{"formula": "Na3S2SbSe2", "sg": "#42", "xc": "PET-OMAD-S+D3(BJ) (machine-learned potential)", "volume [Å³ per atom]": 22.3}
{"formula": "AsNbSb2Ta2", "sg": "#38", "xc": "PET-OMAD-S (machine-learned potential)", "shear modulus (Hill average) [GPa]": 84.24, "Young's modulus (Hill average) [GPa]": 212.0, "Poisson's ratio (Hill average)": 0.259, "longitudinal speed of sound in a polycrystal [km/s]": 4.852, "transverse speed of sound in a polycrystal [km/s]": 2.769, "elastic Debye temperature [K]": 340.5}